Calculated properties

With AM05, we obtain for HfZr3V4Sn4 in Amm2 (remark: doubtful: it includes the strain energy of another functional's geometry) an energy of mixing from HfVSn and ZrVSn in the I4/mmm structure of -0.125 meV/atom.